Computed values

tetragonal Mg2PAt (I-42d, tetragonal)
functional: PBEsol
lowest ω_opt(Γ) (< 0 if imaginary): 41.13 1/cm
ε_∞ (isotropic average): 6.001
mean long-wavelength refractive index: 2.450
birefringence (n_e − n_o): -0.055

tetragonal InAsO4 (I4_1/a, tetragonal), same cell size and shape as BiAsO4
functional: r2SCAN
lowest ω_opt(Γ) (< 0 if imaginary): -51.09 1/cm

rhombohedral Pb2Sc3 (R-3m, rhombohedral)
functional: r2SCAN
lowest ω_opt(Γ) (< 0 if imaginary): 19.15 1/cm

monoclinic BiSbAlS4Br (Cm, monoclinic), biaxial ε_∥ = -0.8%, (001) plane
functional: HSE06+D3(BJ)
lowest ω_opt(Γ) (< 0 if imaginary): 57.23 1/cm

orthorhombic MgK2H3F (Immm, orthorhombic), at a pressure of 3 GPa
functional: PBEsol
lowest ω_opt(Γ) (< 0 if imaginary): 119.9 1/cm
ε_∞ (isotropic average): 2.913
mean long-wavelength refractive index: 1.707

tetragonal HfScMg (P4/nmm, tetragonal)
functional: PBEsol
lowest ω_opt(Γ) (< 0 if imaginary): 63.25 1/cm
phonon resistivity ρ_ph perpendicular to c at T = 300 K: 27.59 μΩ·cm
phonon contribution to the c-axis resistivity at 300 K: 85.78 μΩ·cm
electron-phonon coupling constant λ: 0.418
electron MFP at 300 K: 7.542 nm

tetragonal FeAgSe2 (I-42d, tetragonal), same cell size and shape as AgFeS2
functional: HISS
lowest ω_opt(Γ) (< 0 if imaginary): -34.64 1/cm

BaAu2P2 (I4/mmm)
functional: PET-OMAD-S (machine-learned potential)
lowest ω_opt(Γ) (< 0 if imaginary): 32.32 1/cm

triclinic GaBr2I (P-1, triclinic), at a pressure of 6 GPa
functional: BEEF-vdW
lowest ω_opt(Γ) (< 0 if imaginary): 44.29 1/cm

tetragonal Mo2Si (I4/mcm, tetragonal), shear strain of +3.6% between the [100] and [001] directions
functional: HSE06
lowest ω_opt(Γ) (< 0 if imaginary): 130.7 1/cm

rhombohedral Al3GaAsSb3 (R3m, rhombohedral)
functional: r2SCAN
lowest ω_opt(Γ) (< 0 if imaginary): 43.53 1/cm

tetragonal CuTa3 (P4/mmm, tetragonal)
functional: SOGGA
lowest ω_opt(Γ) (< 0 if imaginary): 114.0 1/cm

MgZr3 (I4/mmm)
functional: HSE06
lowest ω_opt(Γ) (< 0 if imaginary): 72.73 1/cm

orthorhombic Li2SiS3 (Cmc2_1, orthorhombic)
functional: r2SCAN+D3(BJ)-ATM
lowest ω_opt(Γ) (< 0 if imaginary): 93.12 1/cm
ε_∞ (isotropic average): 4.100
mean long-wavelength refractive index: 2.025

Sc2RuIn (P4/mmm), at 4.5 GPa
functional: PET-OMAD-S (machine-learned potential)
lowest ω_opt(Γ) (< 0 if imaginary): 122.1 1/cm

Ga2AlNAs2 (I-4m2), at 2.5 GPa
functional: PET-OMat-S (machine-learned potential)
lowest ω_opt(Γ) (< 0 if imaginary): 73.04 1/cm

cubic Cu4AgTa (F-43m, cubic)
functional: PET-OMAD-S (machine-learned potential)
lowest ω_opt(Γ) (< 0 if imaginary): 79.69 1/cm

trigonal GaIn2TeSe2 (P3m1, trigonal), +0.8% uniaxial deformation along [11-20]
functional: r2SCAN+D3(BJ)
lowest ω_opt(Γ) (< 0 if imaginary): 13.41 1/cm

Mg3Zn3Se4Te2 (P3m1)
functional: PBEsol
lowest ω_opt(Γ) (< 0 if imaginary): 22.34 1/cm

orthorhombic PtCs2Cl2Br2 (Pmm2, orthorhombic)
functional: HISS
lowest ω_opt(Γ) (< 0 if imaginary): 48.91 1/cm

cubic RhAsSe (P2_13, cubic), +1.5% (111) biaxial strain, out-of-plane dimension fixed
functional: r2SCAN
lowest ω_opt(Γ) (< 0 if imaginary): 125.1 1/cm
ε_∞ (isotropic average): 19.40
mean long-wavelength refractive index: 4.404

Sc2NbGaC (P4/mmm)
functional: HSE06
lowest ω_opt(Γ) (< 0 if imaginary): 114.3 1/cm

trigonal ZrNb3S5Te3 (P3m1, trigonal)
functional: r2SCAN+D3(BJ)
lowest ω_opt(Γ) (< 0 if imaginary): 18.84 1/cm

monoclinic ordered Sn0.75Ge0.25Se (Cm, monoclinic), at a pressure of 1 GPa
functional: PBEsol
lowest ω_opt(Γ) (< 0 if imaginary): 18.20 1/cm